Calculated properties

Crystal  Space group  System  Theory  Remark  Result  observed
Sr3MgP  #221  selenium at the phosphorus position (Se_{P}), substituted fraction x = 1/8  DFT (r2SCAN)  -  unit-cell edge length a 5.928 angstrom; average distance from the impurity site to the 6 nearest atoms 3.025 angstrom; per-atom volume change ΔV/V0 0.405 %  -
KAgO2  P2/m  -  DFT (r2SCAN)  -  Voigt–Reuss–Hill shear modulus 24.14 GPa; isotropic Young's modulus in the Voigt–Reuss–Hill (VRH) scheme 63.20 GPa; Poisson's ratio νH in the Hill approximation 0.309; polycrystalline longitudinal sound velocity 4.292 km s⁻¹; polycrystalline transverse sound velocity 2.256 km s⁻¹; ΘD (elastic) 300.2 K  -
tetradymite-type Bi2Te2Se  -  -  HSE06+D3(BJ)  -  calculated widest gap in the density of states around EF 0.491 eV; calculated occupied-unoccupied gap 0.491 eV  band gap = 0.3 eV
Ti2W5C3N4  #156  -  SevenNet-0 (machine-learned potential)  -  C44 37.23 GPa; Poisson's ratio νH in the Hill approximation 0.396  -
SnGe4Si  #8  -  DFT-PBEsol  -  enthalpy of formation 0.05 eV/atom  -
TiCu2  P6/mmm  -  DFT-PBEsol  -  N(E) within ~0.2 eV of EF 0.699 states/eV per atom; Fermi-surface average of vF 4.098 10⁵ m/s; Voigt–Reuss–Hill shear modulus 65.20 GPa; isotropic Young's modulus in the Voigt–Reuss–Hill (VRH) scheme 171.4 GPa; C11 280.6 GPa; C12 120.6 GPa  -
Ba2PdPH  #11  -  mTASK  -  conduction-band effective mass 0.76 mₑ  -
laurionite-type SrHOI  -  -  DFT-PBEsol  -  cell volume per atom 21.4 Å3/atom  -
VNiGe  #11  (010)-oriented surface, d_slab = 10.1 Å  DFT (LDA)  doubtful: it includes the strain energy of another functional's geometry  surface energy γ 2.44 J m⁻²  -
Ir21AlCd2  #71  -  PET-MAD-S 1.6 (machine-learned potential)  -  cell volume per atom 14.5 Å3/atom  -
LaScGa2  #225  -  DFT-PBEsol  without LO-TO splitting  highest phonon wavenumber at q = 0 (without LO–TO splitting) 170 cm⁻¹  -
InAlBSb3  #44  (010)-oriented surface, d_slab = 4.2 Å  v2-sregTM  -  ionization potential 4.55 eV  -
ordered In0.5Ga0.5P  #156  neutral antisite gallium on the phosphorus sublattice (Ga_{P}) (next to 1 Ga and 3 In), vs. pure elements, 36 atoms/cell  DFT-PBEsol  doubtful  defect formation energy 2.03 eV  -
ordered In0.25Al0.75As  #156  neutral arsenic monovacancy (V_{As}) (site 2 of 4), supercell of 32 atoms  DFT-PBEsol  doubtful: the moment doesn't fit the electron count, so bands are partly filled on this k-mesh  net spin magnetic moment per cell 0.779 μB; highest spin moment of any atom 0.039 μB  -
Hf4GeC2S  #187  neutral hafnium self-interstitial (Hf_{i}), supercell of 32 atoms  DFT (r2SCAN)  -  maximum host-atom displacement 1.987 angstrom  -
Sr2Ag2Ga  C2/c  (100) surface, 5.0 Å film  PET-MAD-S 1.6 (machine-learned potential)  -  surface energy γ 0.62 J m⁻²  -